subsurface interstitial O under the Si-terminated ZrSi2(021) surface, axes c < a < b, the most weakly bound atom of an adsorbed layer of 4.9 O atoms/nm² (3 per cell), with the others left on the surface, most stable site up to 2.58 Å deep
functional: rev-vdW-DF2
perpendicular height of oxygen measured from the outermost atoms of the clean surface: -2.77 Å
d_min(O–Si): 1.67 Å
d_min(O–Zr): 2.16 Å
distance d_O–O to the nearest neighbouring O of the overlayer: 3.79 Å
Bader effective charge of O: -1.51 e